Simulation summary

compound; space group; theory; result
Ag2FeTeO6; P21/c; r2SCAN+U; "field gradient Vzz (Ag) 2.18 ×10²¹ V/m²; field gradient's asymmetry (Ag) 0.36; field gradient Vzz (Fe) -4.87 ×10²¹ V/m²; field gradient's asymmetry (Fe) 0.06; field gradient Vzz (Te) -3.43 ×10²¹ V/m²; field gradient's asymmetry (Te) 0.19"
Tb5Zr3Ni16As12; P-62m, hexagonal; r2SCAN; "states at the Fermi level per eV per atom of its element (Tb 5d) 0.30; states at the Fermi level per eV per atom of its element (Zr 4d) 0.68; states at the Fermi level per eV per atom of its element (Ni 3d) 0.64; states at the Fermi level per eV per atom of its element (As 4s) 0.013; states at the Fermi level per eV per atom of its element (As 4p) 0.27"